Simulation summary

amorphous Ga-Zn oxide (Ga:Zn = 1:1), O atom (bonded to 1 Ga and 2 Zn; 3.75 Å from the defect) at interstitial H (charge -1; as a hydroxyl; nearest metals Zn at 2.5 Å, Ga at 2.6 Å, Ga at 2.6 Å, Zn at 2.7 Å and Zn at 2.9 Å)
functional: r2SCAN meta-GGA
remark: such values missed their lab check; a learned potential made the glass; metals trap two of the electrons
¹⁷O C_Q: 5.87 MHz
electric-field-gradient (EFG) asymmetry η: 0.40

amorphous In-Ga-Zn oxide (In:Ga:Zn = 1:1:4), O atom (bonded to 4 Zn; 2.76 Å from the defect) at an O vacancy holding two H (charge 0; as two H on metals; the missing O was bonded to 1 In, 1 Ga and 2 Zn; nearest metals Ga at 1.8 Å, Zn at 2.1 Å, In at 2.4 Å, Zn at 2.6 Å and Ga at 3.3 Å)
functional: HSE06 on r2SCAN geometries
remark: such values missed their lab check; a learned potential made the glass
¹⁷O C_Q: 1.37 MHz

amorphous In-Zn-O with In:Zn = 2:1, O atom (bonded to 3 In and 1 Zn; 3.62 Å from the defect) at an O vacancy with one H 3.1 Å away (charge -1; as H on metal; the missing O was bonded to 3 In; the metals nearest to the vacant site are In at 1.5 Å, In at 2.1 Å, In at 2.4 Å, Zn at 2.4 Å and In at 3.6 Å)
functional: HSE06 on r2SCAN geometries
remark: such values missed their lab check; a learned potential made the glass; it may ionize in a larger cell; metals trap two of the electrons, and in HSE06 such forms are almost never as stable as charge +1; includes a lasting rearrangement of the glass
¹⁷O C_Q: 3.04 MHz

amorphous In-Ga-O with In:Ga = 3:1, O atom (bonded to 2 In and 1 Ga; 3.10 Å from the defect) at an O vacancy holding one H (charge +1; as H on metal; the missing O was bonded to 3 In; nearest metals In at 2.2 Å, In at 2.5 Å, In at 2.6 Å, In at 2.8 Å and Ga at 3.0 Å)
functional: LAK on r2SCAN geometries
remark: such values missed their lab check; a learned potential made the glass
¹⁷O C_Q: 5.72 MHz

a-InGaZnO (In:Ga:Zn = 5:1:6), O atom (bonded to 3 In and 1 Zn at 2.02 to 2.18 Å), defect-free, melt-quenched sample 6
functional: HSE06 on r2SCAN geometries
remark: such values missed their lab check; a learned potential made the glass
¹⁷O C_Q: 2.24 MHz

amorphous Ga-Zn-O with Ga:Zn = 1:5, O atom (of a hydroxyl; neighbours Zn at 2.01 Å (which has 4 O), Zn at 2.04 Å (4 O), Zn at 2.11 Å (4 O); H at 0.992 Å; 0.99 Å from the defect) at interstitial H (charge -1; as a hydroxyl; nearest metals Zn at 2.4 Å, Ga at 2.4 Å, Zn at 2.5 Å, Zn at 2.7 Å and Zn at 2.7 Å)
functional: LAK on r2SCAN geometries
remark: such values missed their lab check; a learned potential made the glass; metals trap two of the electrons, and in HSE06 such forms are almost never as stable as charge +1; includes a lasting rearrangement of the glass; the sign means little, as η is near 1
¹⁷O C_Q: 3.74 MHz
electric-field-gradient (EFG) asymmetry η: 0.95

a-InGaZnO (In:Ga:Zn = 3:2:1), O atom (bonded to 2 In and 1 Zn; 3.47 Å from the defect) at interstitial H (charge -1; as a hydroxyl; nearest metals Ga at 2.3 Å, In at 2.3 Å, In at 2.6 Å, In at 2.9 Å and Ga at 2.9 Å)
functional: r2SCAN meta-GGA
remark: such values missed their lab check; a learned potential made the glass; it may ionize in a larger cell; metals trap two of the electrons, and in HSE06 such forms are almost never as stable as charge +1
¹⁷O C_Q: 4.13 MHz
electric-field-gradient (EFG) asymmetry η: 0.32

a-InGaZnO (In:Ga:Zn = 1:3:2), O atom (bonded to 2 Ga and 2 Zn; 2.51 Å from the defect) at an O vacancy (charge 0; the missing O was bonded to 1 In, 2 Ga and 1 Zn; nearest metals In at 1.6 Å, Ga at 2.0 Å, Zn at 2.1 Å, Ga at 2.2 Å and Zn at 3.6 Å)
functional: r2SCAN meta-GGA
remark: such values missed their lab check; a learned potential made the glass
¹⁷O C_Q: 1.75 MHz
electric-field-gradient (EFG) asymmetry η: 0.85

amorphous In-Ga oxide (In:Ga = 1:1), O atom (bonded to 1 In and 2 Ga at 1.86 to 2.20 Å), defect-free, quenched sample 6
functional: r2SCAN meta-GGA
remark: such values missed their lab check; a learned potential made the glass
¹⁷O C_Q: 4.49 MHz
electric-field-gradient (EFG) asymmetry η: 0.47

amorphous Ga-Zn-O with Ga:Zn = 2:1, O atom (neighbours Ga at 1.85 Å (which has 4 O), Zn at 1.87 Å (4 O), Zn at 1.95 Å (4 O); 3.83 Å from the defect) at an O vacancy with one H 4.1 Å away (charge -1; as H on metal; the missing O was bonded to 2 Ga and 1 Zn; the metals nearest to the vacant site are Zn at 1.3 Å, Ga at 1.4 Å, Ga at 2.5 Å, Ga at 3.3 Å and Ga at 3.7 Å)
functional: HSE06 on r2SCAN geometries
remark: such values missed their lab check; a learned potential made the glass; metals trap two of the electrons; includes a lasting rearrangement of the glass
¹⁷O C_Q: 5.04 MHz
electric-field-gradient (EFG) asymmetry η: 0.18

amorphous In-Ga-O with In:Ga = 2:1, O atom (bonded to 3 In and 1 Ga; 3.11 Å from the defect) at an O vacancy (charge +2; the missing O was bonded to 2 In and 1 Ga; nearest metals Ga at 2.0 Å, In at 2.3 Å, In at 2.6 Å, Ga at 2.9 Å and Ga at 3.7 Å)
functional: LAK on r2SCAN geometries
remark: such values missed their lab check; a learned potential made the glass; the sign means little, as η is near 1
¹⁷O C_Q: 3.01 MHz

a-InGaZnO (In:Ga:Zn = 10:1:1), O atom (bonded to 4 In at 2.14 to 2.29 Å), defect-free, melt-quenched sample 5
functional: HSE06 on r2SCAN geometries
remark: such values missed their lab check; a learned potential made the glass; the sign means little, as η is near 1
¹⁷O C_Q: 0.99 MHz

a-InGaZnO (In:Ga:Zn = 2:1:1), O atom (bonded to 1 In, 1 Ga and 1 Zn; 3.88 Å from the defect) at an O vacancy (charge +2; the missing O was bonded to 1 In, 2 Ga and 1 Zn; nearest metals In at 1.9 Å, Ga at 2.2 Å, Zn at 2.2 Å, Ga at 2.3 Å and Zn at 2.9 Å)
functional: LAK on r2SCAN geometries
remark: such values missed their lab check; a learned potential made the glass
¹⁷O C_Q: 4.31 MHz

amorphous In-Ga-Zn oxide (In:Ga:Zn = 2:3:1), O atom (bonded to 2 In, 1 Ga and 1 Zn; 2.88 Å from the defect) at an O vacancy (charge 0; the missing O was bonded to 1 In and 2 Ga; nearest metals Ga at 1.6 Å, In at 1.7 Å, Ga at 2.2 Å, Zn at 2.9 Å and In at 3.1 Å)
functional: r2SCAN meta-GGA
remark: such values missed their lab check; a learned potential made the glass; the sign means little, as η is near 1
¹⁷O C_Q: 2.15 MHz
electric-field-gradient (EFG) asymmetry η: 0.96

amorphous In-Zn-O with In:Zn = 1:3, O atom (bonded to 1 In and 3 Zn; 2.73 Å from the defect) at interstitial H (charge +1; as a hydroxyl; nearest metals Zn at 2.4 Å, Zn at 2.4 Å, Zn at 2.6 Å, In at 2.6 Å and In at 2.9 Å)
functional: r2SCAN meta-GGA
remark: such values missed their lab check; a learned potential made the glass
¹⁷O C_Q: 1.19 MHz
electric-field-gradient (EFG) asymmetry η: 0.55

amorphous Ga-Zn-O with Ga:Zn = 5:1, O atom (bonded to 2 Ga and 1 Zn at 1.89 to 1.94 Å), defect-free, melt-quenched sample 6
functional: r2SCAN meta-GGA
remark: such values missed their lab check; a learned potential made the glass
¹⁷O C_Q: 4.93 MHz
electric-field-gradient (EFG) asymmetry η: 0.41

amorphous In-Zn-O with In:Zn = 5:1, O atom (bonded to 3 In and 1 Zn; 3.93 Å from the defect) at interstitial H (charge -1; as H on metal; nearest metals In at 1.9 Å, In at 2.0 Å, In at 2.9 Å, Zn at 3.1 Å and Zn at 3.4 Å)
functional: r2SCAN meta-GGA
remark: such values missed their lab check; a learned potential made the glass; usually not the lowest form at this charge
¹⁷O C_Q: -2.46 MHz
electric-field-gradient (EFG) asymmetry η: 0.64

amorphous form of Ga2O3, O atom (bonded to 3 Ga; 3.05 Å from the defect) at interstitial H (charge -1; as H on metal; nearest metals Ga at 1.6 Å, Ga at 2.5 Å, Ga at 3.0 Å, Ga at 3.2 Å and Ga at 3.3 Å)
functional: LAK on r2SCAN geometries
remark: such values missed their lab check; a learned potential made the glass; usually not the lowest form at this charge; includes a lasting rearrangement of the glass
¹⁷O C_Q: 4.84 MHz

amorphous Ga-Zn oxide (Ga:Zn = 1:2), O atom (bonded to 4 Zn at 1.85 to 2.48 Å), defect-free, quenched sample 4
functional: r2SCAN meta-GGA
remark: such values missed their lab check; a learned potential made the glass
¹⁷O C_Q: 3.22 MHz
electric-field-gradient (EFG) asymmetry η: 0.68

amorphous In-Ga oxide (In:Ga = 1:5), O atom (bonded to 3 Ga; 3.52 Å from the defect) at interstitial H (charge -1; as a hydroxyl; nearest metals Ga at 2.2 Å, Ga at 2.3 Å, In at 2.7 Å, Ga at 3.3 Å and Ga at 3.6 Å)
functional: r2SCAN meta-GGA
remark: such values missed their lab check; a learned potential made the glass; the structure isn't a minimum in HSE06; it may ionize in a larger cell; metals trap two of the electrons, and in HSE06 such forms are almost never as stable as charge +1
¹⁷O C_Q: 4.03 MHz
electric-field-gradient (EFG) asymmetry η: 0.53

a-InGaZnO (In:Ga:Zn = 1:2:1), O atom (bonded to 2 In and 2 Ga; 3.55 Å from the defect) at an O vacancy holding one H (charge +1; as H on metal; the missing O was bonded to 2 In, 1 Ga and 1 Zn; nearest metals Zn at 2.0 Å, In at 2.2 Å, In at 2.3 Å, Ga at 2.5 Å and In at 3.3 Å)
functional: HSE06 on r2SCAN geometries
remark: such values missed their lab check; a learned potential made the glass
¹⁷O C_Q: 2.27 MHz

amorphous In-Ga-Zn oxide (In:Ga:Zn = 3:1:1), O atom (bonded to 3 In; 3.58 Å from the defect) at an O vacancy holding one H (charge -1; as H on metal; the missing O was bonded to 2 In and 2 Zn; nearest metals Zn at 1.7 Å, In at 2.2 Å, Zn at 2.3 Å, In at 2.6 Å and Zn at 3.7 Å)
functional: LAK on r2SCAN geometries
remark: such values missed their lab check; a learned potential made the glass; it may ionize in a larger cell; metals trap two of the electrons, and in HSE06 such forms are almost never as stable as charge +1
¹⁷O C_Q: 4.88 MHz

amorphous In-Ga oxide (In:Ga = 1:2), O atom (neighbours Ga at 1.84 Å (which has 4 O), Ga at 1.91 Å (4 O), Ga at 1.94 Å (3 O); 2.43 Å from the defect) at an O vacancy (charge 0; the missing O was bonded to 2 In and 1 Ga; nearest metals Ga at 1.4 Å, In at 2.1 Å, In at 2.5 Å, Ga at 2.9 Å and Ga at 3.3 Å)
functional: HSE06 on r2SCAN geometries
remark: such values missed their lab check; a learned potential made the glass
¹⁷O C_Q: 5.04 MHz
electric-field-gradient (EFG) asymmetry η: 0.29

a-InGaZnO (In:Ga:Zn = 1:4:1), O atom (bonded to 2 Ga and 1 Zn; 3.68 Å from the defect) at interstitial H (charge +1; as a hydroxyl; nearest metals Ga at 2.3 Å, Zn at 2.3 Å, Ga at 2.4 Å, Ga at 2.5 Å and In at 2.8 Å)
functional: HSE06 on r2SCAN geometries
remark: such values missed their lab check; a learned potential made the glass
¹⁷O C_Q: 5.91 MHz